DFT results

formula, system, method, remark, result
α-cristobalite SiO2(101) with 4.9 single silanols per nm², "reaction O-H* + CoCl2(tmeda) → O-CoCl(tmeda)* + HCl (first ligand exchange; tmeda = tetramethylethylenediamine), 1.63 nm² cell", r2SCAN+rVV10, the saddle may be that of another motion, Bader charge of the reacting Co atom at the transition state 1.26 e; Bader charge of the reacting Cl atom at the transition state -0.53 e
bare Cu(111), "reaction Co(C5H5)(CO)* → Co(C5H5)* + CO* (further dissociation; following CoCp(CO)2 → Co(C5H5)(CO)* + CO*; the grafted Co is bonded to three Cu of the surface), 0.88 nm² cell", r2SCAN+rVV10, -, Bader charge of the reacting Co atom at the transition state 0.52 e; Bader charge of the reacting C atom at the transition state 0.75 e